trigonal MgCd2O3 (#164) by DFT-r2SCAN -> crystal density 6.97 g/cm3, ΔE vs. competing phases 52 meV/atom, atomization energy per atom 3.84 eV atom⁻¹
KTmZrSe4 (P2/c), gap: HSE06, wavelength: 589, thickness: 500 by r²SCAN+rVV10 (remark: 4f levels left out) -> calculated EP at the smallest direct gap 0.00 eV
tetragonal Ni8Al2Si (#139) by DFT-r2SCAN -> volume 11.3 Å³ per atom
tetragonal Cs2PdSi5S12 (#140) by DFT-r2SCAN -> volume 32.4 Å³ per atom
monoclinic NbWO5 (#15), start: HSE06 by G0W0 from HSE06 -> Eg (G0W0/HSE06) 1.31 eV, G0W0/HSE06 lowest spin-allowed direct bandgap 1.34 eV, splitting between majority- and minority-spin conduction band edges in HSE06-based G0W0 0.00 eV, splitting between majority- and minority-spin valence band edges in HSE06-based G0W0 0.00 eV
trigonal Nb6Hg2Ga2C3 (#164) by r²SCAN+rVV10 -> bulk modulus B 167 GPa
monoclinic lutetium(III) sulfide (Lu2S3) (#12) by r²SCAN+D4 -> magnetization M 0.00 μ_B/atom
BaPbAl4O8 (Pmn21) by DFT-r2SCAN -> shear modulus of elasticity 44 GPa, Young's modulus of elasticity 111 GPa